When electrons in CaAgSeF (P4/nmm) is calculated with HSE06+SOC, the thermopower at 300 K for a doping level of 1e+18 cm⁻³ is -336 μV/K, the thermopower at 300 K for a doping level of 1e+19 cm⁻³ is -155 μV/K and the thermopower at 300 K for a doping level of 1e+20 cm⁻³ is -44 μV/K.
When p-type carriers in NASICON-type KSn2(PO4)3 is calculated with HSE06+SOC (remark: The holes are so heavy that they may hop rather than move in bands, which the calculation assumes), the thermopower at 300 K for a doping level of 1e+18 cm⁻³ is 779 μV/K, the thermopower at 300 K for a doping level of 1e+19 cm⁻³ is 580 μV/K, the thermopower at 300 K for a doping level of 1e+20 cm⁻³ is 382 μV/K and the thermopower at 300 K for a doping level of 1e+21 cm⁻³ is 182 μV/K.
We ran r2SCAN+SOC on electron carriers in Ba3PdAl10O20 (barium palladium aluminum oxide) (C2/m, monoclinic) (remark: The electrons are so heavy that they may hop rather than move in bands, which the calculation assumes) and found that its thermopower at 300 K for a doping level of 1e+18 cm⁻³ is -732 μV/K, its thermopower at 300 K for a doping level of 1e+19 cm⁻³ is -534 μV/K, its thermopower at 300 K for a doping level of 1e+20 cm⁻³ is -334 μV/K and its thermopower at 300 K for a doping level of 1e+21 cm⁻³ is -118 μV/K.
We ran r2SCAN+SOC on p-type carriers in FeOCl-type titanium nitride iodide (remark: The undoped crystal's own electrons and holes change the coefficient by 10 μV/K or more up to 10¹⁹ per cm³ at 300 K, up to 10²⁰ at 600 K and up to 10²⁰ at 900 K, and the second set's often at heavier doping and lower temperature too. Those values, of which some even have their sign reversed, hang on the gap, and on giving electrons and holes the same relaxation time. r2SCAN usually makes a gap too narrow. HSE06 gives these bands a gap of 0.47 eV) and found that its thermopower at 300 K for a doping level of 1e+18 cm⁻³ is -17 μV/K, its thermopower at 300 K for a doping level of 1e+19 cm⁻³ is 80 μV/K, its thermopower at 300 K for a doping level of 1e+20 cm⁻³ is 70 μV/K and its thermopower at 300 K for a doping level of 1e+21 cm⁻³ is 68 μV/K.
When p-type carriers in bromine monochloride (Cmcm, orthorhombic) is calculated with HSE06+SOC, the thermopower at 300 K for a doping level of 1e+18 cm⁻³ is 647 μV/K, the thermopower at 300 K for a doping level of 1e+19 cm⁻³ is 449 μV/K, the thermopower at 300 K for a doping level of 1e+20 cm⁻³ is 259 μV/K and the thermopower at 300 K for a doping level of 1e+21 cm⁻³ is 128 μV/K.
We ran r2SCAN+SOC on p-type carriers in Ba3Sr2CaTe6 (barium strontium calcium telluride) (C2/m, monoclinic) and found that its thermopower at 300 K for a doping level of 1e+18 cm⁻³ is 464 μV/K, its thermopower at 300 K for a doping level of 1e+19 cm⁻³ is 272 μV/K, its thermopower at 300 K for a doping level of 1e+20 cm⁻³ is 110 μV/K and its thermopower at 300 K for a doping level of 1e+21 cm⁻³ is 27 μV/K.
We ran HSE06+SOC on electron carriers in cadmium telluride (P6422, hexagonal) and found that its thermopower at 300 K for a doping level of 1e+18 cm⁻³ is -174 μV/K and its thermopower at 300 K for a doping level of 1e+19 cm⁻³ is -53 μV/K.
We ran r2SCAN+SOC on electrons in ZnZrO3 (R-3c) and found that its thermopower at 300 K for a doping level of 1e+18 cm⁻³ is -406 μV/K, its thermopower at 300 K for a doping level of 1e+19 cm⁻³ is -215 μV/K, its thermopower at 300 K for a doping level of 1e+20 cm⁻³ is -70 μV/K and its thermopower at 300 K for a doping level of 1e+21 cm⁻³ is -44 μV/K.
When electron carriers in CsCl-type cadmium oxide is calculated with r2SCAN+SOC (remark: The undoped crystal's own electrons and holes change the coefficient by 10 μV/K or more up to 10²⁰ per cm³ at 300 K, up to 10²⁰ at 600 K and up to 10²⁰ at 900 K, and the second set's often at heavier doping and lower temperature too. Those values, of which some even have their sign reversed, hang on the overlap, and on giving electrons and holes the same relaxation time. r2SCAN can close a real gap. HSE06 gives these bands no gap), the thermopower at 300 K for a doping level of 1e+18 cm⁻³ is 13 μV/K, the thermopower at 300 K for a doping level of 1e+19 cm⁻³ is 12 μV/K and the thermopower at 300 K for a doping level of 1e+20 cm⁻³ is 1 μV/K.
When electron carriers in ordered Sn0.5Si0.5Se2 (P-42c, tetragonal) is calculated with HSE06+SOC, the thermopower at 300 K for a doping level of 1e+18 cm⁻³ is -285 μV/K, the thermopower at 300 K for a doping level of 1e+19 cm⁻³ is -122 μV/K and the thermopower at 300 K for a doping level of 1e+20 cm⁻³ is -50 μV/K.
When p-type carriers in monoclinic RhBi2 is calculated with HSE06+SOC, the thermopower at 300 K for a doping level of 1e+18 cm⁻³ is 35 μV/K, the thermopower at 300 K for a doping level of 1e+19 cm⁻³ is 42 μV/K, the thermopower at 300 K for a doping level of 1e+20 cm⁻³ is 82 μV/K and the thermopower at 300 K for a doping level of 1e+21 cm⁻³ is 54 μV/K.
We ran HSE06+SOC on p-type carriers in ordered Mg0.2Hg0.8Se (I-4m2, tetragonal) and found that its thermopower at 300 K for a doping level of 1e+18 cm⁻³ is 474 μV/K, its thermopower at 300 K for a doping level of 1e+19 cm⁻³ is 284 μV/K, its thermopower at 300 K for a doping level of 1e+20 cm⁻³ is 121 μV/K and its thermopower at 300 K for a doping level of 1e+21 cm⁻³ is 35 μV/K.
When holes in HfSn2F8 (C2/m) is calculated with HSE06+SOC, the thermopower at 300 K for a doping level of 1e+18 cm⁻³ is 578 μV/K, the thermopower at 300 K for a doping level of 1e+19 cm⁻³ is 381 μV/K, the thermopower at 300 K for a doping level of 1e+20 cm⁻³ is 194 μV/K and the thermopower at 300 K for a doping level of 1e+21 cm⁻³ is 78 μV/K.
When holes in BiInS2 (C2/m) is calculated with HSE06+SOC, the thermopower at 300 K for a doping level of 1e+18 cm⁻³ is 15 μV/K, the thermopower at 300 K for a doping level of 1e+19 cm⁻³ is 15 μV/K, the thermopower at 300 K for a doping level of 1e+20 cm⁻³ is 17 μV/K and the thermopower at 300 K for a doping level of 1e+21 cm⁻³ is 8 μV/K.
When holes in CaNb2O6 (C2/m) is calculated with HSE06+SOC, the thermopower at 300 K for a doping level of 1e+18 cm⁻³ is 641 μV/K, the thermopower at 300 K for a doping level of 1e+19 cm⁻³ is 443 μV/K, the thermopower at 300 K for a doping level of 1e+20 cm⁻³ is 251 μV/K and the thermopower at 300 K for a doping level of 1e+21 cm⁻³ is 105 μV/K.
When p-type carriers in CaCd2As2 (calcium cadmium arsenide) (P-3m1, trigonal) is calculated with r2SCAN+SOC (remark: The undoped crystal's own electrons and holes change the coefficient by 10 μV/K or more up to 10¹⁸ per cm³ at 900 K, and the second set's often at heavier doping and lower temperature too. Those values hang on the gap, and on giving electrons and holes the same relaxation time. r2SCAN usually makes a gap too narrow. HSE06 gives these bands a gap of 0.87 eV), the thermopower at 300 K for a doping level of 1e+18 cm⁻³ is 384 μV/K, the thermopower at 300 K for a doping level of 1e+19 cm⁻³ is 222 μV/K, the thermopower at 300 K for a doping level of 1e+20 cm⁻³ is 108 μV/K and the thermopower at 300 K for a doping level of 1e+21 cm⁻³ is 36 μV/K.
When p-type carriers in beta-molybdenum trioxide (P21/c, monoclinic) is calculated with HSE06+SOC, the thermopower at 300 K for a doping level of 1e+18 cm⁻³ is 751 μV/K, the thermopower at 300 K for a doping level of 1e+19 cm⁻³ is 553 μV/K, the thermopower at 300 K for a doping level of 1e+20 cm⁻³ is 356 μV/K and the thermopower at 300 K for a doping level of 1e+21 cm⁻³ is 165 μV/K.
When electrons in SrBr2 (Pnma) is calculated with r2SCAN+SOC, the thermopower at 300 K for a doping level of 1e+18 cm⁻³ is -355 μV/K, the thermopower at 300 K for a doping level of 1e+19 cm⁻³ is -170 μV/K, the thermopower at 300 K for a doping level of 1e+20 cm⁻³ is -49 μV/K and the thermopower at 300 K for a doping level of 1e+21 cm⁻³ is -66 μV/K.
When electron carriers in titanyl sulfate (Pnma, orthorhombic) is calculated with HSE06+SOC, the thermopower at 300 K for a doping level of 1e+18 cm⁻³ is -694 μV/K, the thermopower at 300 K for a doping level of 1e+19 cm⁻³ is -496 μV/K, the thermopower at 300 K for a doping level of 1e+20 cm⁻³ is -298 μV/K and the thermopower at 300 K for a doping level of 1e+21 cm⁻³ is -96 μV/K.
We ran HSE06+SOC on p-type carriers in ordered CdTe0.25Se0.75 (P-43m, cubic) and found that its thermopower at 300 K for a doping level of 1e+18 cm⁻³ is 492 μV/K, its thermopower at 300 K for a doping level of 1e+19 cm⁻³ is 296 μV/K, its thermopower at 300 K for a doping level of 1e+20 cm⁻³ is 125 μV/K and its thermopower at 300 K for a doping level of 1e+21 cm⁻³ is 38 μV/K.
We ran r2SCAN+SOC on p-type carriers in CuC2NH2Br (P-1, triclinic) (remark: The undoped crystal's own electrons and holes change the coefficient by 10 μV/K or more up to 10¹⁹ per cm³ at 900 K, and the second set's often at heavier doping and lower temperature too. Those values hang on the gap, and on giving electrons and holes the same relaxation time. r2SCAN usually makes a gap too narrow. HSE06 gives these bands a gap of 2.04 eV) and found that its thermopower at 300 K for a doping level of 1e+18 cm⁻³ is 736 μV/K, its thermopower at 300 K for a doping level of 1e+19 cm⁻³ is 538 μV/K, its thermopower at 300 K for a doping level of 1e+20 cm⁻³ is 340 μV/K and its thermopower at 300 K for a doping level of 1e+21 cm⁻³ is 149 μV/K.
We ran HSE06 on holes in Tm2Si2O7 (C2/m) and found that its thermopower at 300 K for a doping level of 1e+18 cm⁻³ is 688 μV/K, its thermopower at 300 K for a doping level of 1e+19 cm⁻³ is 490 μV/K, its thermopower at 300 K for a doping level of 1e+20 cm⁻³ is 296 μV/K and its thermopower at 300 K for a doping level of 1e+21 cm⁻³ is 128 μV/K.
When electrons in wurtzite BeO (P63mc) is calculated with HSE06+SOC, the thermopower at 300 K for a doping level of 1e+18 cm⁻³ is -424 μV/K, the thermopower at 300 K for a doping level of 1e+19 cm⁻³ is -232 μV/K and the thermopower at 300 K for a doping level of 1e+20 cm⁻³ is -79 μV/K.
When electrons in Sr3Ti2O5F4 (I4/mmm) is calculated with HSE06+SOC, the thermopower at 300 K for a doping level of 1e+18 cm⁻³ is -491 μV/K, the thermopower at 300 K for a doping level of 1e+19 cm⁻³ is -294 μV/K, the thermopower at 300 K for a doping level of 1e+20 cm⁻³ is -117 μV/K and the thermopower at 300 K for a doping level of 1e+21 cm⁻³ is -71 μV/K.